## PbGeCSi in R3m, (11-20) surface, 7.7 Å film
DFT-PBEsol results
remark: doubtful: it includes the strain energy of another functional's geometry
surface energy per unit area: 0.9 J m⁻²

## Li in Fm-3m, (001) surface, 17.2 Å film
DFT-PBEsol results
electron work function: 3.2 eV
lab value: Li (Im-3m): work function = 2.87 eV

## CsAuICl2 in Fmmm
MACE-MPA-0 (machine-learned potential) results
E_form: -1.1 eV atom⁻¹

## WGeSi, (010) film, about 8 Å thick ({001} on the underlying tetragonal axes), with C for the outermost Ge
DFT-PBE results
computed E_gap: 0.0 eV

## Ti2O, (10-10) film, about 10 Å thick, with Ge for the outermost Ti
DFT-PBE results
computed E_gap: 0.0 eV

## C14 ZrOs2(10-10) slab, 13.4 Å slab
PET-OMat-S (machine-learned potential) results
surface energy per unit area: 2.5 J m⁻²

## GaAl2 in C2/m, No. 12
DFT-PBE results
computed E_gap: 0.0 eV

## AgBP2S6 in C2, No. 5, nanosheet, thickness 1 layer
r²SCAN+rVV10 results
computed E_g (direct): 1.527 eV